Computed values

Li$_{4}$PCl in I4$_{1}$/amd / r2SCAN meta-GGA / magnetic moment: 0.00 μ_B/atom
CdBi$_{2}$S$_{4}$ in Fd-3m / DFT (PBE) / magnetic moment: 0.00 μ_B/atom
Na$_{2}$Nb$_{2}$P$_{6}$O$_{21}$ in P6$_{3}$/m / r2SCAN meta-GGA / magnetic moment: 0.00 μ_B/atom
MgHg2F4 in I4mm / r2SCAN+rVV10 / magnetic moment: 0.00 μ_B/atom
half-Heusler CoZrSb in F-43m / r2SCAN meta-GGA / magnetic moment: 0.00 μ_B/atom
BeICl in I4$_{1}$/acd / r2SCAN+rVV10 / magnetic moment: 0.00 μ_B/atom
ScPt2Si in Cmcm / r2SCAN+rVV10 / magnetic moment: 0.00 μ_B/atom
AlOCl in Pmmn / vdW-DF3-opt2 / magnetic moment: 0.00 μ_B/atom
WTaNaB$_{6}$ in P-6m2 / r2SCAN meta-GGA / magnetic moment: 0.00 μ_B/atom
Rh$_{3}$Lu in Pm-3m / DFT (PBEsol) / magnetic moment: 0.00 μ_B/atom
BiTaOF6 in Pnma / r2SCAN meta-GGA / magnetic moment: 0.00 μ_B/atom
Cs2(NH2)F in Cm / r2SCAN meta-GGA / magnetic moment: 0.00 μ_B/atom
Lu2ScNiC4 in Immm / r2SCAN meta-GGA / magnetic moment: 0.00 μ_B/atom
ordered In$_{2}$Te$_{2}$Se$_{0.5}$S$_{0.5}$ in P3m1 / r2SCAN+rVV10 / magnetic moment: 0.00 μ_B/atom
InHg$_{3}$Ni in R-3m / r2SCAN meta-GGA / magnetic moment: 0.00 μ_B/atom
GaMgCl$_{3}$ in R-3 / vdW-DF3-opt2 / magnetic moment: 0.00 μ_B/atom
antimony selenoiodide in Pmn2$_{1}$ / optB86b-vdW / magnetic moment: 0.00 μ_B/atom
BeZnTe$_{2}$ in I-42d / HSE06 hybrid DFT / magnetic moment: 0.00 μ_B/atom
NaW2O6 in P4/mmm / r2SCAN meta-GGA / magnetic moment: 0.00 μ_B/atom
La$_{2}$Ca$_{3}$Ge$_{3}$ in P6$_{3}$/mcm / r2SCAN meta-GGA / magnetic moment: 0.00 μ_B/atom
P$_{2}$SBr$_{2}$ in P2/c / r2SCAN+D4 / magnetic moment: 0.00 μ_B/atom
Pb(OH)I in Pnma / r2SCAN meta-GGA / magnetic moment: 0.00 μ_B/atom
iodine monobromide in Cmcm / r2SCAN+D4 / magnetic moment: 0.00 μ_B/atom
Ga$_{3}$RuY in Pm-3m / r2SCAN meta-GGA / magnetic moment: 0.00 μ_B/atom
LuCuSe2 in P3m1 / r2SCAN+rVV10 / magnetic moment: 0.00 μ_B/atom
Rh2O3(II)-type alumina / DFT (PBEsol) / magnetic moment: 0.00 μ_B/atom
YAu9 in P4/m / r2SCAN meta-GGA / magnetic moment: 0.00 μ_B/atom
PbK$_{2}$GeI$_{6}$ in Pc / r2SCAN meta-GGA / magnetic moment: 0.00 μ_B/atom
Sn$_{4}$Ga$_{2}$Sr in Cm / HSE06 hybrid DFT / magnetic moment: 0.00 μ_B/atom
CaCCl in C2/m / r2SCAN meta-GGA / magnetic moment: 0.00 μ_B/atom
indium gallium zinc oxide in R3m / r2SCAN+rVV10 / magnetic moment: 0.00 μ_B/atom
AlAgSeS in P3m1 / r2SCAN meta-GGA / magnetic moment: 0.00 μ_B/atom